Computed values

Compound; Case; Functional; Remark; C_Q(¹⁷O) [MHz]
amorphous InGaZnO4; "O atom (bonded to 2 In, 1 Ga and 1 Zn; 3.10 Å from the defect) at an O vacancy holding one H (charge +1; as H on metal; the missing O was bonded to 2 In and 1 Ga; nearest metals Ga at 1.9 Å, In at 2.1 Å, In at 2.7 Å, In at 3.5 Å and In at 3.6 Å)"; LAK on r2SCAN geometries; "such values missed their lab check; a learned potential made the glass"; 2.00